DFT-PBEsol predicts that the (010) surface of BGaAlP3 (Imm2) (7.2 Å film) (remark: doubtful: the gap is so narrow that the bands may be crossed or inverted) has a calculated band gap of 0.12 eV.
r²SCAN+D3(BJ) gives Al₂InN₂As (P3m1) a density of electronic states g(E) within roughly 0.2 eV on either side of the Fermi level of 0.098 states/eV per atom.
HSE06@PBE predicts that a sheet of In5GaSe6 (Cm) (2 layers) (remark: doubtful) has an E_vac − E_VBM of 5.93 eV.
DFT-PBE predicts that the (0001) surface of Mg3Cd (P63/mmc) (5.1 Å film) has an average nearest-neighbor distance of 3.104 Å, a slab thickness d between the centres of the outermost atoms of 2.594 Å and a shortest nearest-neighbor distance of 3.104 Å.
DFT-PBE gives anti-rutile dititanium nitride(100) (slab thickness = 9.9 Å) a density of electronic states g(E) within roughly 0.2 eV on either side of the Fermi level of 1.064 states/eV per atom.
DFT-PBE predicts that a substitutional palladium impurity at the platinum site in PtZrSi (Pnma) (1 out of 8) has a ΔE_sub of 0.45 eV.
revPBE+D3 predicts that an isolated sheet of SnGeS₂TeSe has a density of electronic states g(E) within roughly 0.4 eV on either side of the Fermi level of 0.291 states/eV per atom.
DFT-PBE predicts that the (110) surface of Ti2CN (P4/mmm) (10.7 Å film) has a work function Φ of 3.48 eV.
DFT (r2SCAN) gives a substitutional oxygen impurity at the nitrogen site (site 3 of 3) in Al₅GaN₆ (P31m) (O doping level: 5.56%) a unit-cell edge length a of 5.417 Å, a length of lattice vector c of 5.045 Å, an average bond length at the dopant site (4 nearest neighbors) of 1.958 Å and a change in average atomic volume of 1.202 %.
DFT-PBEsol predicts that BiSn₃Ni₃(010) (Cm) (slab thickness = 6.1 Å) has a surface formation energy of 1.11 J/m2.
DFT-PBE predicts that the (110) surface of VAu4 (I4/m) (9.2 Å film) has a work function Φ of 4.87 eV.
PBE0 gives TiHf₂GeO₈ (P2) a calculated band gap of 5.44 eV.